Computed values

| compound | space group | system | method | remark | result |
|---|---|---|---|---|---|
| tetragonal intermetallic Ti2NbMn3 | #123 | - | PBEsol+DMFT | - | largest paramagnetic-state d-shell local moment at long times 1.183 Bohr magnetons; largest instantaneous d-shell moment m_inst 2.322 Bohr magnetons |
| hexagonal intermetallic MnCuGa | #194 | iron incorporated on the copper sublattice, 1 in every 12 substituted | PBEsol | - | substitution energy E_sub 0.0 eV |
| triclinic ordered Mg0.75Zn0.25Ga | #2 | - | r2SCAN-L | - | density of electronic states g(E) within roughly 0.4 eV on either side of the Fermi level 0.348 states/eV per atom |
| orthorhombic La2Pd3Si3 (lanthanum palladium silicide) | #59 | silver incorporated on the palladium sublattice (site 1 of 3), 1 in every 12 substituted | r2SCAN | - | lattice parameter a 4.279 Å; b lattice parameter 4.283 Å; length of lattice vector c 17.38 Å; average of the 4 shortest interatomic distances from the doping site 2.572 Å; ΔV/V (per-atom volumes) 0.565 % |
| cubic intermetallic SrTl3(111) slab | #221 | 8.4 Å thick film | optB88-vdW | doubtful: it includes the strain energy of another functional's geometry | surface energy 0.5 J m⁻² |
| monoclinic RhAgTe4 (rhodium silver telluride) | #10 | (100) surface, 10.2 Å thick film | HSE06 | - | calculated bandgap 0.0 eV |
| Ga3AlN4 | R3m | (11-20) surface, 7.9 Å film | optB88-vdW | - | VBM depth below vacuum 5.8 eV |
| tetragonal Rb2TeCl2Br4 | #87 | antimony incorporated on the tellurium sublattice, 1 in every 4 substituted | PBEsol | - | substitution energy E_sub -0.4 eV |
| La2AgAl7 | P-4m2 | Zn substituting for Al (site 2 of 5), 1 in 28 | PBEsol | - | density of electronic states g(E) within roughly 0.4 eV on either side of the Fermi level 0.344 states/eV per atom |
| tetragonal intermetallic Sc3PdGa2 | #123 | - | SevenNet-l3i5 (machine-learned potential) | - | compression modulus 79 GPa |
| Rb2VSe5 | C2 | (001) surface, 9.8 Å film | PBEsol+DMFT | not the ground state | largest paramagnetic-state d-shell local moment at long times 0.062 Bohr magnetons; largest instantaneous d-shell moment m_inst 1.732 Bohr magnetons |
| triclinic ordered InP0.75Sb0.25 | #1 | germanium incorporated on the antimony sublattice (site 1 of 2), 1 in every 4 substituted | PET-OMat-S+D3(BJ) (machine-learned potential) | - | substitution energy E_sub 0.4 eV |
| ThIrAl | P31m | Fe substituting for Ir (next to 3 Al and 6 Th), 1 in 9 | LDA | doubtful: it includes the strain energy of another functional's geometry | substitution energy E_sub 1.7 eV |
| orthorhombic MgCdZnTe3 (magnesium cadmium zinc telluride) | #44 | - | HISS | - | calculated minimum direct band gap 2.479 eV |
| tetragonal SrMg2InGe (strontium magnesium indium germanide) | #107 | neutral antisite magnesium on the indium sublattice, 25-atom simulation cell | optB88-vdW | - | density of electronic states g(E) within roughly 0.4 eV on either side of the Fermi level 0.283 states/eV per atom |
| hexagonal ordered BaZnSi0.5Sn0.5(11-20) slab | #187 | 9.0 Å thick film | r2SCAN | - | average nearest-neighbor distance 2.753 Å; slab thickness between the outermost nuclei 7.353 Å; minimum interatomic distance 2.377 Å |
| orthorhombic HMnNiO3 | #36 | neutral lithium at an interstitial site, vs. pure elements, 24 atoms/cell | r2SCAN | - | formation energy -0.3 eV |
| tetragonal Ag2Ba2SeTeF2 | #99 | sulfur incorporated on the tellurium sublattice, 1 in every 4 substituted | DD-r2SCANH | - | calculated maximum gap around the Fermi energy 2.790 eV; calculated occupied-unoccupied gap 2.790 eV |
| tetragonal intermetallic BaCa4Zn | #123 | neutral boron at an interstitial site, 24-atom simulation cell | SOGGA | - | density of electronic states g(E) within roughly 0.4 eV on either side of the Fermi level 1.138 states/eV per atom |
| Ba2YHfO6 | Fm-3m | neutral Y-on-Ba antisite, 40-atom cell, from the pure elements | PBEsol | - | formation energy -0.9 eV |
| cubic intermetallic Ta3W5 | #229 | neutral tungsten vacancy defect (next to 6 Ta and 2 W), 32-atom simulation cell | r2SCAN | - | density of electronic states g(E) within roughly 0.4 eV on either side of the Fermi level 0.614 states/eV per atom |
| HfNb2WN2 | P4mm | neutral W-on-Hf antisite, 24-atom cell | mBEEF | - | density of electronic states g(E) within roughly 0.4 eV on either side of the Fermi level 0.548 states/eV per atom |
| tetragonal ordered In0.5Al0.5Sb(100) slab | #115 | 6.7 Å thick film | HSE06 | - | VBM depth below vacuum 5.0 eV |
| Hf3Ti3Ge2Si | P-62m | (10-10) surface, 6.0 Å film | HSE06 | - | calculated bandgap 0.0 eV |